| crystal | system | method | remark | result |
|---|---|---|---|---|
| an O vacancy in amorphous In-Zn oxide (In:Zn = 1:2) | 156-atom sample no. 2, Fermi level at the conduction band minimum, against ½O2 | DD-PBE0 | a learned potential made the glass; not checked against measurements; corrected for the glass's own relaxation | lowest formation energy plus long-range migration barrier (charge +2) 3.31 eV |
| C2H5* → C2H4* + H* on Al-terminated θ-CuAl2(001) with 10.9 O/nm² preadsorbed | supercell area of 1.46 nm² | harmonic transition-state theory on r2SCAN+rVV10//rev-vdW-DF2 | the same calculation in rev-vdW-DF2 missed its lab check on clean surfaces' barriers; the surface itself rearranges; the layer rearranges into a higher form than its reference, and a lower one may exist; the layer has a lower arrangement that the search missed; may include a further rebuilding of the surface | log10 of the backward rate constant in s⁻¹ (300 °C, per site at unit coverages) 3.8 |
| pristine Ru(0001) | surface Ru atom (bonded to 9 Ru, and to 2 C of the adsorbate; 0.1 Å below the adsorbate-free surface's top heavy atom; one of 3 alike) beside the adsorbed product of the step C5H5* → C5H4* + H* (earlier: Cp is adsorbed alone), surface coverage 0.99 nm⁻² | r2SCAN on r2SCAN+rVV10 geometries | the product may have lower forms | Bader charge of Ru (ground state) 0.14 e; Bader charge of Ru (with the core hole, counting its charge) -0.19 e; range of the initial-state Ru 3d5/2 shifts over the like atoms (highest less lowest) 0.13 eV |
| bare Cu(111) surface | band of the bend of CH bonded to two C (the 5th highest in wavenumber of 8 such; 2 modes per cell) at the reacting site after the step aniline → NHPh* + H* (aniline dissociates at a bond to H), 0.9 nm² surface cell | DFT-PBEsol | not checked against measurements; the product may have lower forms | infrared intensity (per cell, field normal to the surface) 0.2 km/mol |